Simulation summary

trigonal CdZn₂SSe₂ [No. 156], (112̄0) facet, 10.1 Å slab; Stillinger-Weber (force field); surface energy per unit area 0.93 J m-2
cubic CdS [No. 216], (1 1 0) facet, 10.3 Å slab; SCAN (remark: doubtful: it includes the strain energy of another functional's geometry); surface energy per unit area 0.47 J m-2
orthorhombic WMoO₅ [No. 38], (0 1 0) facet, 9.3 Å slab; DFT-PBEsol; surface energy per unit area 0.86 J m-2
NaCl-type CaSe, (1 1 0) facet, 6.3 Å slab; DFT (LDA) (remark: doubtful: it includes the strain energy of another functional's geometry); surface energy per unit area 1.06 J m-2
orthorhombic CSi₃ [No. 42], (1 0 0) facet, 8.5 Å slab; Tersoff (force field); surface energy per unit area 1.57 J m-2
trigonal NbVC [No. 156], (112̄0) facet, 7.5 Å slab; PET-OMat-S (machine-learned potential); surface energy per unit area 2.91 J m-2
rock-salt ZrN, (0 0 1) facet, 20.5 Å slab; MACE-MPA-0 (machine-learned potential); surface energy per unit area 1.40 J m-2
monoclinic W₃Ge₂Si₄ [No. 12], (0 1 0) facet, 6.8 Å slab; PET-MAD-S 1.6 (machine-learned potential); surface energy per unit area 1.96 J m-2
rhombohedral GaAlNAs [No. 160], (112̄0) facet, 3.5 Å slab; DFT-PBE; surface energy per unit area 0.11 J m-2
monoclinic InGa₂Al₃As₆ [No. 8], (0 1 0) facet, 6.1 Å slab; WC (remark: doubtful: it includes the strain energy of another functional's geometry); surface energy per unit area 0.79 J m-2
NiIrSi2 [Pmn21], (100) surface, 5.2 Å film; vdW-DF-cx (remark: doubtful: it includes the strain energy of another functional's geometry); surface energy per unit area 2.36 J m-2
orthorhombic InGaAlAs₃ [No. 44], (0 1 0) facet, 4.2 Å slab; DFT-PBE; surface energy per unit area 0.45 J m-2